{"compound": "Ag2WBr6", "space_group": "R-3", "system": "-0.75% biaxial strain in the (0001) plane", "method": "r²SCAN+rVV10", "energy difference ΔE with respect to the unstrained lattice [meV per atom]": 0.544, "average in-plane stress (tensile positive) [GPa]": -0.371}
{"compound": "VCoSi", "space_group": "Pnma", "system": "+3% biaxial strain in the (010) plane, other dimensions held", "method": "r2SCAN meta-GGA", "remark": "doubtful", "energy difference ΔE with respect to the unstrained lattice [meV per atom]": 31.65}
{"compound": "Ga3Al3As2Sb4", "space_group": "P3m1", "system": "-2.4% biaxial strain in the (10-10) plane", "method": "optPBE-vdW", "energy difference ΔE with respect to the unstrained lattice [meV per atom]": 11.18, "average in-plane stress (tensile positive) [GPa]": -2.679}
{"compound": "Ge6Se5Te", "space_group": "C2/m", "system": "-1% uniaxial strain along [010]", "method": "DFT (PBEsol)", "energy difference ΔE with respect to the unstrained lattice [meV per atom]": 0.673, "uniaxial tensile stress (negative in compression) [GPa]": -0.880}
{"compound": "InAl2GaSb3As", "space_group": "Pm", "system": "+2% biaxial strain in the (001) plane", "method": "SG4", "energy difference ΔE with respect to the unstrained lattice [meV per atom]": 6.909, "average in-plane stress (tensile positive) [GPa]": 1.902}
{"compound": "C14 TaCo2", "system": "+4.5% uniaxial strain along [11-20], other dimensions held", "method": "SevenNet-l3i5 (machine-learned potential)", "energy difference ΔE with respect to the unstrained lattice [meV per atom]": 24.78, "uniaxial tensile stress (negative in compression) [GPa]": 13.24}
{"compound": "LaFeSi", "space_group": "P4/nmm", "system": "+3% biaxial strain in the (100) plane", "method": "SevenNet-0 (machine-learned potential)", "energy difference ΔE with respect to the unstrained lattice [meV per atom]": 13.24, "average in-plane stress (tensile positive) [GPa]": 3.397}
{"compound": "BaRuPF", "space_group": "P4/nmm", "system": "-1% uniaxial strain along [100]", "method": "PET-MAD-S 1.6 (machine-learned potential)", "energy difference ΔE with respect to the unstrained lattice [meV per atom]": 0.799, "uniaxial tensile stress (negative in compression) [GPa]": -1.268}